First-principles data

Task: estimate the PBEsol result for Mg4CoO5 (space group R-3m).
Answer: formation energy -2.38 eV per atom

Task: estimate the PBE+D3(BJ) result for CdZnCl$_{4}$ (space group C2/m, No. 12).
Answer: volume 23.1 Å³ per atom

Q: What does PET-OMat-S (machine-learned potential) give for Al$_{3}$InSb$_{4}$ (space group Pm$\bar{3}$m, No. 221) (remark: doubtful: the cell and its end members may not have kept one structure)?
A: The energy of mixing from InSb and AlSb in the Fm-3m structure is 33.48 meV/atom.

Task: estimate the PBE result for the (110) surface plane of FePtNi$_{2}$ (space group Pmmm, No. 47) (8.3 Å film).
Answer: computed band gap 0.00 eV

Q: What does r²SCAN give for HfTiN$_{2}$ (space group P4/mmm, No. 123)?
A: The density of states within about 0.4 eV of the Fermi level is 0.394 states/eV per atom.

Task: estimate the r2SCAN+D3(BJ) result for an ultrathin sheet of Sb$_{2}$OS$_{2}$ (space group C2/m, No. 12) (1 layer).
Answer: computed smallest direct gap 2.231 eV

Task: estimate the HSE06@PBE result for neutral S on the Se site (S$_{\mathrm{Se}}$) (site 2 of 5) in Cd$_{3}$Zn$_{3}$SSe$_{5}$ (space group P3m1, No. 156) (36-atom cell).
Answer: computed widest gap near the Fermi level 1.566 eV and computed gap between filled and empty levels 1.566 eV

Q: What does PBEsol give for the (11$\bar{2}$0) surface plane of TiCrC$_{2}$ (space group R$\bar{3}$m, No. 166) (8.8 Å film) (remark: doubtful)?
A: The surface energy is 3.07 J/m².

Q: What does PBEsol give for PtNi$_{2}$Al$_{3}$ (space group Cmmm, No. 65)?
A: The density of states within about 0.4 eV of the Fermi level is 0.390 states/eV per atom.

Q: What does PBE give for the (100) surface of α-PbO2 (space group Pbcn) (5.1 Å film) (remark: doubtful: it includes the strain energy of another functional's geometry)?
A: The surface energy is 1.14 J/m².

Q: What does LDA give for a Zn dopant on a Sn site (Zn$_{\mathrm{Sn}}$) in Cu$_{3}$Sn (space group P6$_{3}$/mmc, No. 194) (1 in 6) (remark: doubtful: it includes the strain energy of another functional's geometry)?
A: The substitution energy is -0.22 eV.

Q: What does PBE give for the (010) surface plane of Ni$_{2}$GeSi (space group Pmn2$_{1}$, No. 31) (5.4 Å film)?
A: The mean distance to the nearest neighbour is 2.355 Å, the distance between the film's outermost nuclei is 4.633 Å and the shortest distance between two atoms is 2.295 Å.